Task: estimate the r2SCAN+rVV10 result for the band of the O-H stretch of weakly hydrogen-bonded OH bonded to Si (one mode per cell) at the reacting site before the step O-SiMe3* + SiH2Cl2 → O-SiH2Cl* + SiMe3Cl (earlier: SiMe3(NMe2) binds at O-H and loses NMe2 as HNMe2) on OH-terminated α-cristobalite SiO₂(101) with 4.9 single Si-OH groups per nm² (in-plane cell area of 1.6 nm²) (remark: not checked against measurements).
Answer: out-of-plane IR intensity per cell 17 km/mol

Q: What does r2SCAN+rVV10 give for the band of the antisymmetric deformation of CH3 bonded to Si (4 modes per cell) at the reacting site before the step O-H* + O-SiMe2(NMe2)* → (O)2SiMe2* + HNMe2 (earlier: SiMe2(NMe2)2 binds at O-H and loses NMe2 as HNMe2) on amorphous InGaZnO₄ slab bearing 6.9 OH per square nanometer of surface (in-plane cell area of 1.2 nm²) (remark: not checked against measurements; one small patch, and a learned potential made the glass)?
A: The out-of-plane IR intensity per cell is 0.4 km/mol.

Q: What does rev-vdW-DF2 give for the band of the bend of SiH bonded to Ge and two Si (2 modes per cell) at the reacting site after the step AsH3(g) → AsH2* + H* (at two bonded surface atoms (bare Ge and bare Ge)) on otherwise H-covered Si(110) (1.3 nm² cell) (remark: not checked against measurements; the product may have lower forms)?
A: The out-of-plane IR intensity per cell is 1.5 km/mol.

Q: What does r2SCAN+rVV10 give for the band of the skeletal bend at C bonded to Mo and O (mixed with the skeletal bend at Mo bonded to five C and N; one mode per cell) at the reacting site after the step Mo(CO)6 → Mo(CO)5* + CO on β-Si3N4(0001) with 6.0 NH2 and 6.0 NH per nm² (1.5 nm² cell) (remark: not checked against measurements; the product may have lower forms)?
A: The out-of-plane IR intensity per cell is 0.0 km/mol.

Task: estimate the r2SCAN+rVV10 result for the band of the wag of NH2 bonded to two Hf (mixed with the twist of NH2 bonded to two Hf; 3 modes per cell) at the reacting site before the step N-H* + HfCl4 → N-HfCl3* + HCl on aminated monoclinic HfO₂(001) with 3.8 bridging NH₂ and 3.8 bridging OH per nm² (in-plane cell area of 1.1 nm²) (remark: not checked against measurements).
Answer: out-of-plane IR intensity per cell 2.1 km/mol

Task: estimate the r2SCAN+rVV10 result for the band of the symmetric N-C stretch of CH3 bonded to N (4 modes per cell) at the reacting site after the step Hf(NMe2)4 → Hf(NMe2)3* + NMe2* on (2×2)-O/Ru(0001), 0.25 ML in hcp hollow sites (in-plane cell area of 1.0 nm²) (remark: not checked against measurements; the product may have lower forms).
Answer: out-of-plane IR intensity per cell 54 km/mol